Simulation summary

crystal & symmetry & system & functional & remark & result \\
\hline
crystalline BP (F-43m) containing 3.12 Ge_B impurities per hundred B sites (1.3×10²¹ cm⁻³) & - & periodic array of neutral dopants, at the undoped r2SCAN lattice, no spin-orbit coupling & TASK on r2SCAN geometries & the same calculation in HSE06 missed its lab check & Fermi level above the valence band edge 1.667 eV; optical effective mass of the electrons 0.383 m_e; unscreened plasma energy 2.20 eV \\
SiH$_{2}$I$_{2}$(ads) → SiHI$_{2}$(ads) + H(ads) on Si-terminated tetragonal WSi$_{2}$(112), CO-precovered at 9.6 nm⁻² & - & 1.24 nm² cell & r2SCAN+rVV10//rev-vdW-DF2 & the same calculation in rev-vdW-DF2 missed its lab check on clean surfaces' barriers; the layer has a lower arrangement that the search missed; the surface itself rearranges; counts from the reactant's rearranged layer; the search may have missed a lower arrangement of the layer; may include a further rebuilding of the surface; the layer is metastable; only an estimate, as no saddle converged; the top lies below the separated reactants or products & energy of the transition state relative to the gas-phase reactant 0.83 eV \\
wurtzite gallium mononitride & - & (F$_{\mathrm{i}}$ + Cd$_{\mathrm{Ga}}$) complex, charge -1, spin 1/2, about C1 symmetry, nucleus: Cd with 4 N at 2.15 to 2.52 Å and 1 F at 2.37 Å, part of the defect, 2.52 Å from the atom with the most spin & DD-PBE0 on HSE06 geometries & - & net spin on the atom (in its Voronoi cell) 0.024 electrons \\
amorphous SiO$_{2}$ surface with 4.1 OH groups per nm² & - & band of the scissor of CH2 bonded to two C (mixed with the antisymmetric deformation of CH3 bonded to C; one mode per cell) at the reacting site before the step O-H* + O-Si(nPr)Cl2* → (O)2Si(nPr)Cl* + HCl (earlier: Si(nPr)Cl3 binds at O-H and loses Cl as HCl), 1.5 nm² cell & PBEsol & not checked against measurements; one small patch, and a learned potential made the glass & infrared intensity (per cell, field normal to the surface) 0.0 km/mol \\
amorphous Ga2O3 & - & O atom (bonded to 3 Ga; to 2 Ga without the defect; 3.79 Å from the defect) at an O vacancy holding one H (charge +1; as H on metal; the missing O was bonded to 3 Ga; nearest metals Ga at 1.8 Å, Ga at 2.1 Å, Ga at 2.4 Å, Ga at 3.2 Å and Ga at 3.5 Å) & r2SCAN & not checked against measurements; a learned potential made the glass; without the cell's charged background, about 0.2 eV higher per unit of positive charge; with the core hole its sign may differ & initial-state O 1s binding-energy shift (relative to its element's mean in the defect-free film) 0.43 eV; initial-state O 1s binding-energy shift (relative to the same atom without the defect) 0.17 eV \\
interstitial H in amorphous In-Ga-Sn-Zn oxide (In:Ga:Sn:Zn = 2:1:1:2) & - & 145-atom sample no. 5 & HISS + transition-state theory with r2SCAN prefactors & a learned potential made the glass; the activation energy is too high, to judge by measurements on In-Ga-Zn oxides & log10 of the defect's diffusivity in cm²/s (charge +1, at 100 °C) -21.0; log10 of the defect's diffusivity in cm²/s (charge +1, at 200 °C) -16.7; log10 of the defect's diffusivity in cm²/s (charge +1, at 300 °C) -13.8; log10 of the defect's diffusivity in cm²/s (charge +1, at 400 °C) -11.9 \\
Ce-doped t-HfO$_{2}$ (P42/nmc, 12.5% Ce on cation sites) & - & clamped to the polar phase's (001) plane at 0% biaxial strain, in its own lowest orientation, one quasi-random Hf28Ce4O64 cell & r2SCAN & the same calculation in r2SCAN+rVV10 missed its lab check; the tetragonal cell is distorted, and is tetragonal only on average & energy relative to the polar Pca21 film 52.9 meV per formula unit \\
amorphous InGaZnO$_{4}$ quenched at 270 K/ps & - & mean spectrum of 8 random O atoms, defect-free, quenched sample 5, 1 eV broadening, energy scale calibrated to ZnO's measured peak & r2SCAN with a full core hole & not checked against measurements; a learned potential made the glass & peak cross-section of the O K-edge absorption (1st of 2 peaks) 1.00 Mb; peak cross-section of the O K-edge absorption (2nd of 2 peaks) 0.67 Mb \\
Ni(iPr-amd)2 adsorbed on Al/Ni-terminated NiAl(110) precovered with 8.5 H per nm² & - & 1.64 nm² cell, iPr-amd: N,N'-diisopropylacetamidinate & rev-vdW-DF2 & - & net Bader charge on the adsorbate -0.98 e; work function change on adsorption -1.06 eV \\
bulk ZrF4 & C2/c & etch reaction ZrF4(s) + N2H4(g) → ZrF4(N2H4)(g) & rev-vdW-DF2//r2SCAN+rVV10 & only r2SCAN+rVV10 has a lab check's verdict & overall reaction energy per atom removed 0.92 eV \\
HfAl & Cmcm, orthorhombic & (Va$_{\mathrm{Hf}}$ + C$_{\mathrm{i}}$) complex & RPBE + defect scattering theory & not checked against measurements; only metastable, as the same atoms are lower as a pair & residual resistivity in the dilute limit (averaged over directions) 48.8 μΩ cm per at.% \\
atomic N adsorbed on fluorinated bixbyite In2O3(111), with 10.1 F per nm² & - & coverage 0.56 per nm² & RPBE-D3//r2SCAN+rVV10 & not checked against measurements; the gap nearly closes, so it's sensitive to the cell and method; one of several forms of this termination; a bond of the surface opens & adsorption energy (negative if bound) -1.80 eV; adsorption energy (against half a free N2 molecule) 3.26 eV \\
solid V(C11H21Si2)2 (C11H21Si2 has SMILES C[Si](C)(C)c1cc[c-]([Si](C)(C)C)c1) & - & molecular crystal, space group C2/c, 2 formula units per primitive cell & rev-vdW-DF2 & this method missed its lab check on differences between like compounds; this functional's sublimation energies depend on the pseudopotentials & static sublimation energy (no vibrations) 138.4 kJ/mol; sublimation enthalpy at 298 K 134.5 kJ/mol; energy to separate the crystal into unrelaxed molecules 146.0 kJ/mol; energy change of a free molecule on relaxing from its shape in the crystal -7.6 kJ/mol \\
3C-SiC & F-43m & Au on Si's site, 3C polytype, charge 0, spin 3/2, about Td symmetry, nucleus: C with 4 Si at 1.88 to 1.89 Å, 4.78 Å from the atom with the most spin, mean of 12 alike & PBEsol on HSE06 geometries & - & isotropic ¹³C hyperfine coupling a 5.30 MHz; axial ¹³C hyperfine coupling b (A∥ = a + 2b) 1.39 MHz; net spin on the atom (in its Voronoi cell) 0.038 electrons \\
MgZnSe$_{2}$ & P$\bar{4}$m2, tetragonal & point defect Ru$_{\mathrm{i}}$, an ordered alloy & r2SCAN+rVV10 & - & distance from the Ru atom to its nearest neighbour, Se (charge +2) 2.70 Å; distance from the Ru atom to its nearest neighbour, Zn (charge +1) 2.61 Å; distance from the Ru atom to its nearest neighbour, Zn (charge 0) 2.54 Å; distance from the Ru atom to its nearest neighbour, Zn (charge -1) 2.41 Å \\
theta-aluminum(III) oxide & C2/m, monoclinic & (F$_{\mathrm{O}}$ + F$_{\mathrm{O}}$) complex, charge -1, spin 1/2, on the O site with 3 Al at a mean 1.83 Å and the O site with 3 Al at a mean 1.79 Å, about C1 symmetry, nucleus: O with 3 Al at 1.79 to 1.84 Å, 3.36 Å from the atom with the most spin & PBEsol on HSE06 geometries & - & isotropic ¹⁷O hyperfine coupling a -46.8 MHz; axial ¹⁷O hyperfine coupling b (A∥ = a + 2b) -4.06 MHz; quadrupole coupling eQVzz/h of ¹⁷O 2.52 MHz; net spin on the atom (in its Voronoi cell) 0.035 electrons \\
O diffusion along the Σ19 (116)[1-10] symmetric tilt grain boundary in bcc Mo & - & - & PBEsol & the same calculation in r2SCAN missed its lab check & activation energy including any defect formation (along [1-10]) 0.69 eV; activation energy including any defect formation (along [33-1]) 2.55 eV \\
stack of 6 WSe$_{2}$ monolayers in AbA/BcB/AbA/BcB/CaC/BcB order from the bottom & - & sites lettered from the bottom, anions in capitals & LDA & not checked against measurements; the LDA lacks long-range dispersion & interlayer binding energy (per interface) 12.44 meV/Å² \\
CCCHCC* on Al/Co-terminated CoAl(110) precovered with 3.3 I*/nm² & - & 0.91 nm² cell & rev-vdW-DF2 & - & net Bader charge on the adsorbate -2.30 e; work function change on adsorption 0.11 eV; highest harmonic wavenumber of the adsorbate 3032 cm-1 \\
Ru(acac)2(CO)$_{2}$* -> Ru(acac)2(CO)* + CO* on Ru(0001), O precoverage 7.5 per nm² & - & 1.59 nm² cell, acac: acetylacetonate & optB88-vdW//rev-vdW-DF2 & the same calculation in rev-vdW-DF2 missed its lab check on clean surfaces' barriers & activation barrier from the adsorbed reactant 0.36 eV; energy of the transition state less that on the clean surface, both relative to the gas 1.15 eV \\
the gas-phase dissociative ionization e⁻ + Nb(tBu)F4 → NbF4⁺ + tBu + 2 e⁻ & - & - & B2GP-PLYP-D3(BJ)//ωB97X-D3(BJ) & not checked against measurements & thermochemical threshold energy at 0 K 10.28 eV \\
zinc-blende gallium monoarsenide & F$\bar{4}$3m, cubic & point defect Pd$_{\mathrm{Ga}}$, charge 0, spin 3/2, about Td symmetry, nucleus: As with 4 Ga at 2.45 to 2.46 Å, 10.12 Å from the atom with the most spin, mean of 12 alike & DD-PBE0 on HSE06 geometries & the ground state is unsure; the isotropic part lacks core polarization & isotropic ⁷⁵As hyperfine coupling a 3.70 MHz; axial ⁷⁵As hyperfine coupling b (A∥ = a + 2b) 0.86 MHz \\
magnesium monoxide & Fm$\bar{3}$m, cubic & (Na$_{\mathrm{Mg}}$ + Na$_{\mathrm{Mg}}$) complex, charge 0, spin 1, about D2h symmetry, nucleus: Mg with 6 O at 2.07 to 2.20 Å, 4.5 Å from the atom with the most spin, mean of 4 alike & DD-PBE0 on HSE06 geometries & HSE06, which gave the structure, may spread the hole too far & quadrupole coupling eQVzz/h of ²⁵Mg 3.43 MHz; net spin on the atom (in its Voronoi cell) 0.001 electrons \\
substitutional F on the O site in amorphous Ga-Zn-O (Ga:Zn = 1:1) & - & at an O site originally bonded to Ga at 1.92 Å, Ga at 1.96 Å, Zn at 2.00 Å, Zn at 2.21 Å & HSE06 & a learned potential made the glass; not checked against measurements; one site in one model & Fermi level, counted upwards from the conduction band minimum, at which the ion takes two electrons and parts into a neutral O vacancy and a distant ion (charge +1) 0.41 eV \\